{"compound": "LiF(100)", "system": "ligand transfer F* + SiH4 → H* + SiH3F, which hands H to a top Li atom (originally bonded to 5 F), 1.18 nm² cell", "method": "RPBE//r²SCAN+rVV10", "remark": "not checked against measurements; the product has a lower form", "reaction energy (from the separated reactants to the separated products) [eV]": 2.94}
{"compound": "antipolar o-HfO2 (Pbca) with 6.25% La cation substitution compensated by 1.56% vacancies on the O sublattice", "system": "-2% biaxial strain relative to the polar phase's (001) plane, lowest-energy orientation for this phase, one Hf30La2O63 SQS cell", "method": "r²SCAN+rVV10", "effective coordination number of La": 6.5, "mean bond length of La [Å]": 2.384, "effective coordination number of Hf": 6.7, "mean bond length of Hf [Å]": 2.132, "effective coordination number of O": 3.4, "mean bond length of O [Å]": 2.136}
{"compound": "reaction GeH3-OH + H2O (Ge–O cleavage, aq)", "system": "pure water, 3 explicit water molecules added, via the associative pathway", "method": "LC-ωPBE-D3(BJ)/SMD//B3LYP-D4", "remark": "this method missed its lab check; the change with temperature is unreliable", "log10 of the Eyring rate per bond in s⁻¹ (80 °C, in pure water)": -2.9, "log10 of the Eyring rate per bond in s⁻¹ (160 °C, in pure water)": -1.4}
{"compound": "amorphous GaZnO_x (Ga/Zn = 5/1)", "system": "O atom (of a hydroxyl; neighbours Ga at 1.87 Å (which has 4 O), Ga at 1.91 Å (4 O); H at 1.009 Å; 1.01 Å from the defect) at interstitial H (charge +1; as a hydroxyl; nearest metals Ga at 2.4 Å, Ga at 2.5 Å, Ga at 2.5 Å, Zn at 3.0 Å and Ga at 3.1 Å)", "method": "r²SCAN with a full core hole", "remark": "such values missed their lab check; a learned potential made the glass", "shift of the onset of the O K-edge absorption (relative to the same atom without the defect) [eV]": 2.33, "shift of the centroid of the O K-edge absorption (relative to the same atom without the defect) [eV]": 1.16}
{"compound": "niobium nitride (NbN)", "space_group": "P-6m2", "system": "vacancy-assisted In migration, substitutional on the Nb site, paired with V_Nb", "method": "DFT-r2SCAN", "Bader charge of In (in the lowest state) [e]": 1.35, "magnetic moment of In (in the lowest state) [μB]": 0, "relaxation volume (in the lowest state) [Å³]": -0.9, "shortest In-N distance (in the lowest state) [Å]": 2.28, "shortest In-Nb distance (in the lowest state) [Å]": 2.85}
{"compound": "AlN(10-10) with NH2 and H coadsorbed one per site on all first-layer Al and N atoms respectively", "system": "band of the symmetric N-H stretch of hydrogen-bonded NH2 bonded to Al (one mode per cell) at the reacting site before the step N-H* + N-Hf(NH2)3* → (N)2Hf(NH2)2* + NH3 (earlier: HfCl4 binds at N-H and loses Cl as HCl, then NH3 replaces the grafted group's Cl with NH2, releasing HCl (three times)), 0.9 nm² per periodic cell", "method": "rev-vdW-DF2", "remark": "not checked against measurements", "infrared intensity (per cell, field normal to the surface) [km/mol]": 0.2}
{"compound": "gas-phase reaction HfCp2Cl2 + cyclo[OSiH2OSiH2] → Hf(OSiH2OSiH2(cyclo[CHCHCHCHCH]))CpCl2", "system": "second reactant: a molecular model of a siloxane ring of two Si; surface modeled: silica", "method": "r²SCAN-D4//ωB97X-D3(BJ)", "remark": "not checked against measurements", "activation enthalpy at 298 K (from separated reactants, singlet path) [kJ/mol]": 47.7}
{"compound": "surface reaction CH3CH2OH* → CH3CH2O* + H* on the (110) face of molybdenum with 1.1 preadsorbed C6H5CH3 per nm²", "system": "slab cell with a surface area of 1.75 nm²", "method": "rev-vdW-DF2", "remark": "this method missed its lab check on clean surfaces' barriers; the clean surface's cell may differ in width", "energy of the transition state less that on the clean surface, both relative to the gas [eV]": 0.05}
{"compound": "Mg,Ta:HfO2, orthorhombic Pbcn, 6.25% Mg + 12.5% Ta on cation sites", "system": "zero pressure, one Hf26Ta4Mg2O64 SQS", "method": "HSE06 on r²SCAN+rVV10 geometries", "remark": "not checked against measurements", "theoretical band gap (counting any defect levels) [eV]": 5.5}
{"compound": "indium-doped CdTe (F-43m) with a dopant concentration of 9.0×10²⁰ atoms/cm³ (6.25% of the cadmium replaced)", "system": "neutral dopants in a periodic supercell, lattice constants fixed at the undoped r2SCAN+rVV10 values, without SOC", "method": "LAK on r²SCAN geometries", "remark": "not checked against measurements; its carriers are neither clearly free nor bound", "magnetic moment per dopant [μB]": 0.92, "magnetic moment on In [μB]": 0.21, "magnetic moment on In's neighbors [μB]": 0.37}
{"compound": "interstitial H near the SiO2/Si(111) interface", "system": "on the a-SiO2 side, 0.1 Å from interface 1, bonds to Si: 2 at charge +1, 1 at charge -1", "method": "TASK", "remark": "one site in one model; a metastable level in HSE06; its rebonding leaves an atom further out short of a bond; the same calculation in HSE06 missed its lab check", "transition level above valence band of Si (0/-1) [eV]": 0.32}
{"compound": "amorphous phase of As2Se3", "system": "reaction As-As + H2 → As-H + H-As of one molecule with one As-As bond, at one 2.54 Å bond picked for a low product, with the attacked As bonded to 2 Se and 1 As, and the leaving As to 2 Se and 1 As at angles of 84° and 114° to the bond", "method": "r²SCAN+rVV10", "remark": "a learned potential made the glass; rough, as the saddle's unstable mode wasn't resolved; a higher saddle may lie on the way", "zero-point correction to the transition-state energy (relative to the free gas and the empty glass) [eV]": 0.08}
{"compound": "Si2Cl6 adsorbed on Si-terminated CoSi2(111) precovered with 2.7 Me-amd per nm²", "system": "1.49 nm² cell, Me-amd: N,N'-dimethylacetamidinate", "method": "r²SCAN+rVV10//rev-vdW-DF2", "remark": "the same calculation in rev-vdW-DF2 missed its lab check on clean surfaces; the layer has a lower arrangement that the search missed", "adsorption energy (negative if bound) [eV]": -0.62}
{"compound": "Al4Sb3As", "space_group": "P-43m", "system": "Si on the Sb site (Si_Sb), ordered alloy", "method": "DD-RSH-CAM", "remark": "spin-orbit coupling matters here, and is left out; may be too deep; this method missed its lab check", "transition level above valence band (0/-1) [eV]": 0.25, "transition level below conduction band (0/-1) [eV]": 1.22}
{"compound": "fluorite calcium fluoride", "system": "Ir on the Ca site (Ir_Ca)", "method": "DFT-r2SCAN", "remark": "this charge state isn't settled", "distance from the Ir atom to its nearest neighbour, Ca (charge -5) [Å]": 2.62, "displacement of the Ir atom from the lattice site (charge -5) [Å]": 1.26}
{"compound": "triniobium aluminide (Nb3Al)", "space_group": "Pm-3n", "system": "unsupported 1.24-nm-thick nanosheet with (100) faces, made, 9-atomic-layer slab, Al/Nb termination on both surfaces, T = 300 K, transport along the higher-conductivity in-plane <100> direction", "method": "DFT-r2SCAN", "remark": "not checked against measurements; magnetic here, unlike the bulk, perhaps spuriously; functionals differ widely on its moments", "ballistic conductance per width [G₀/nm]": 7.97, "ballistic conductance per cross-sectional area [×10¹⁵ S/m²]": 0.499, "ratio to the bulk's ballistic conductance per area": 0.518, "ratio to the bulk's conductivity (at the same constant relaxation time)": 0.468, "share of the ballistic conductance in the majority spin channel [%]": 55}
{"compound": "bare Ge(100), with buckled dimers (p(2×2))", "system": "I atom (bonded to Hf, and to Ge of the surface; I-Hf 2.75 Å, I-surface Ge 2.90 Å) of intact adsorbed HfI4, coverage 0.78 per nm²", "method": "r²SCAN ΔSCF on r²SCAN+rVV10 geometries", "remark": "its lab check passed, but had no case like this", "core-level I 3d5/2 binding energy (from the vacuum level of the adsorbate-free surface, calibrated to one measured line) [eV]": 625.34}
{"compound": "the transition state of the gas-phase ligand exchange In(CH3)3 + GeH4 → InH(CH3)2 + GeH3CH3", "system": "singlet path", "method": "ωB97X-D3(BJ)", "Ge-C distance (forming bond) [Å]": 2.36, "Ge-C Mayer bond order (forming bond)": 0.53}
{"compound": "HfSiO4", "space_group": "I41/amd", "system": "N on O's site next to Si on Hf's site, charge -2, spin 1/2, about C1 symmetry, nucleus: O with 1 Si at 1.60 Å and 1 Hf at 2.01 Å, 2.55 Å from the atom with the most spin", "method": "DD-PBE0 on HSE06 geometries", "isotropic ¹⁷O hyperfine coupling a [MHz]": -15.2, "axial ¹⁷O hyperfine coupling b (A∥ = a + 2b) [MHz]": -3.41, "quadrupole coupling eQVzz/h of ¹⁷O [MHz]": -3.54, "net spin on the atom (in its Voronoi cell) [electrons]": 0.027}
{"compound": "gas-phase abstraction Rh(MeCp)(chd) + Cl → Rh(cyclo[CH2CHCHCHCHCH])(MeCp) + HCl", "system": "chd: 1,3-cyclohexadiene", "method": "transition-state theory with Eckart tunneling on ωB97M-V//ωB97X-D3(BJ)", "remark": "not checked against measurements; in ωB97M-V at 300 °C it's limited by collisions, so only an upper bound; overstated, as the saddle lies below the reactants", "log10 of the reaction probability per collision (100 °C, high-pressure limit)": 0.0, "log10 of the reaction probability per collision (200 °C, high-pressure limit)": 0.0, "log10 of the reaction probability per collision (300 °C, high-pressure limit)": 0.0, "log10 of the reaction probability per collision (400 °C, high-pressure limit)": 0.0}
{"compound": "bixbyite yttrium oxide", "system": "defect pair of an O self-interstitial and an O self-interstitial (O_i–O_i), charge -1, spin 1/2, about C1 symmetry, nucleus: O with 1 O at 1.46 Å and 3 Y at 2.21 to 2.39 Å, part of the defect, 5.63 Å from the atom with the most spin", "method": "DFT-HSE06", "remark": "this charge is never the stable one", "principal ¹⁷O hyperfine value (smallest in size) [MHz]": 0.09, "principal ¹⁷O hyperfine value (middle in size) [MHz]": 0.18, "principal ¹⁷O hyperfine value (largest in size) [MHz]": -0.35, "core-polarization part of the isotropic ¹⁷O hyperfine coupling [MHz]": 0.06}
{"compound": "H3O⁺-assisted hydrolysis of Ge(OH)3–OGe(OH)3 (a cluster mimicking GeO2) at the Ge–O bond in water", "system": "with 4 extra explicit water molecules and 1 M etchant, via an associative route", "method": "ωB97M-V/SMD//B3LYP-D4", "remark": "this method missed its lab check; probably too high, as the hydronium must stay beside the bond", "Gibbs energy of the product complex relative to the separated reactants (25 °C) [kJ/mol]": 31.0}
{"compound": "Al(CH3CH(CH2)CH3)Cl2 adsorbed on Al/Ru-terminated RuAl(110)", "method": "detailed balance with unit sticking on rev-vdW-DF2", "remark": "this method missed its lab check on binding energies", "log10 of the desorption rate constant in s⁻¹ (200 °C)": -8.5, "log10 of the desorption rate constant in s⁻¹ (300 °C)": -3.8, "log10 of the desorption rate constant in s⁻¹ (400 °C)": -0.5}
{"compound": "(101) surface of α-cristobalite SiO2 with NH2 at a coverage of 4.9 nm⁻²", "system": "adsorbed product of the step N-H* + Si2Cl6 → N-Si(SiCl3)Cl2* + HCl (SiCl3 = trichlorosilyl), adsorption density 0.61 nm⁻²", "method": "r²SCAN on r²SCAN+rVV10 geometries", "remark": "one of several forms of this termination; the surface is metastable, as it has a lower form; the product may have lower forms", "shift of the vacuum level by the adsorbate (relative to the adsorbate-free surface) [eV]": 0.63}